Simulation summary

- FeCoB2 (iron cobalt boride) [Pmn21]: r²SCAN density of states within about 0.2 eV of the Fermi energy 0.444 states/eV per atom, spin polarisation near the Fermi level -51.37 %, largest single-site spin moment (m_max) 1.808 μB
- zinc-blende GaP [F-43m], (110) surface, 3.8 Å film: PET-MAD-S 1.6+D3(BJ) (machine-learned potential) γ_surf 0.86 J/m^2 [observed: surface energy = 0.94 J/m² ((110) face, fracture energy, fracture experiments)]
- PtGe2 [Pnnm], (010) surface, 15.5 Å film: GGA-PBEsol γ_surf 1.29 J/m^2
- Pt-Ga compound Pt5Ga3 [Cmmm], Ga-site Si (Si_Ga) (next to 2 Ga and 10 Pt), 1 in 12: r²SCAN density of states within about 0.4 eV of the Fermi energy 0.298 states/eV per atom
- O6Si2Ti [C2], O-site N (N_O) (site 3 of 3), 1 in 24: r²SCAN M_tot per cell 1 μB, largest single-site spin moment (m_max) 0.546 μB
- Y-Au-Sn compound YAuSn [P63mc], (10-10)-oriented surface, 4.1 Å film: r²SCAN density of states within about 0.2 eV of the Fermi energy 0.881 states/eV per atom
- HfSnO4 (hafnium tin oxide) [Cmmm], neutral O monovacancy (V_O) (next to 1 Hf and 2 Sn), 24-atom cell: GGA-PBEsol avg. 1NN radial relaxation around the defect (+ outward, − inward) -0.061 Å, maximum host-atom displacement Δr_max 0.169 Å
- WTi3O8 (tungsten titanium oxide) [Cmmm]: WC (remark: doubtful) density of states within about 0.4 eV of the Fermi energy 0.487 states/eV per atom
- WMoSSe3 [P3m1], under -2% of biaxial strain in the (0001) plane: vdW-DF-C09 theoretical max. energy gap near EF 0.784 eV, theoretical E_LUMO − E_HOMO 0.784 eV
- Au2O4S [Fddd], freestanding sheet, 1 layer: r2SCAN+D3(BJ) formation energy -0.60 eV atom⁻¹
- wurtzite AlP, (11-20)-oriented surface, 9.7 Å film: HSE VBM depth below vacuum 6.29 eV
- Ge2Sc2Se5 [P-3m1]: r2SCAN+rVV10 a 3.911 Å, c-axis lattice parameter 15.89 Å, calculated density 4.970 g cm⁻³, average nearest-neighbor distance 2.709 Å, average layer-to-layer distance 15.89 Å
- HfSSe [P3m1], freestanding sheet, 4 layers: PBE+D3(BJ) theoretical electronic band gap 0.57 eV
- In2AlN3 [Cm], neutral N vacancy (site 3 of 6), 24-atom cell, from the pure elements: GGA-PBE (remark: doubtful: it includes the strain energy of another functional's geometry) E_form 3.16 eV
- ZrTaC2 (zirconium tantalum carbide) [R-3m]: MACE-MPA-0 (machine-learned potential) formation energy -0.83 eV atom⁻¹
- MgTe (magnesium telluride), (11-20) surface slab, about 9 Å thick, with S for the outermost Te: GGA-PBE VBM depth below vacuum 6.04 eV
- FPSrZn, (100) surface slab, about 8 Å thick, with Mg for the outermost Zn: optB88-vdW theoretical minimum direct band gap 0.719 eV
- ordered Cd0.5Zn0.5S0.25Se0.75 [Pm], neutral Se monovacancy (V_Se) (site 3 of 3), 32-atom cell, from the pure elements: optB88-vdW (remark: doubtful: it includes the strain energy of another functional's geometry) E_form 2.86 eV
- HfTiSe2Te2 [Pm]: r2SCAN+D3(BJ) a 6.445 Å, lattice constant b 3.755 Å, c-axis lattice parameter 6.503 Å, calculated density 6.748 g cm⁻³, average nearest-neighbor distance 2.653 Å, cell angle beta (conventional cell) 90.04 degrees
- YCl3 [C2/m], sheet, 1 layer: vdW-DF-cx cleaving energy 0.20 J/m^2
- ordered BiSbTe0.5S2.5 [Cm]: PBE+D3 CBM effective mass 0.52 m₀
- PbO, neutral Pb vacancy in a sheet, 36-atom cell: GGA-PBE vertical height h between the lowest and highest atoms 2.462 Å, avg. 1NN radial relaxation around the defect (+ outward, − inward) 0.347 Å, maximum host-atom displacement Δr_max 0.361 Å
- HfTiS2Se2 [Pm]: r2SCAN+rVV10 (remark: doubtful: the average over energy may be far from the value at the Fermi level itself, and can even change the other way) density of states within about 0.4 eV of the Fermi energy 0.100 states/eV per atom
- ordered W0.5Mo0.5Se2 [C2/m]: r2SCAN+rVV10 a 26.88 Å, lattice constant b 3.308 Å, c-axis lattice parameter 5.731 Å
- ordered WSe1.5S0.5 [Cm], freestanding sheet, 2 layers: LDA (remark: doubtful) EA 4.36 eV
- marcasite-type RuSb2, Ru-site Ag (Ag_Ru), 1 in 8: PET-OMat-S (machine-learned potential) ΔE_sub 1.39 eV
- ordered Mg0.5Cd0.5Se [I-42d]: PET-OMat-S (machine-learned potential) V/N 28.4 A^3/atom
- AlAs2Ga2Sb [Imm2], (1 0 0)-oriented surface, 8.4 Å film: GGA-PBE γ_surf 0.54 J/m^2
- ordered MgSn0.25Si0.75N2 [C2], neutral Mg antisite on the Si site (Mg_Si) (site 2 of 2), 32-atom cell: SCAN M_tot per cell 2 μB, largest single-site spin moment (m_max) 0.323 μB
- AlAsBSb [R3m], neutral As monovacancy (V_As), 28-atom cell, from the pure elements: GGA-PBE E_form -0.68 eV
- WC-type NbN [P-6m2], (11-20) surface, 7.4 Å film: GGA-PBE average nearest-neighbor distance 2.148 Å, extent of the slab's atomic coordinates along the surface normal 5.730 Å, closest atom–atom distance 2.056 Å
- BaSnS2 (barium tin sulfide) [P21/c], (0 1 0)-oriented surface, 12.5 Å film: HSE06@PBE theoretical minimum direct band gap 2.723 eV [observed: bulk BaSnS2 (monoclinic, P21/c): band gap = 2.4 eV]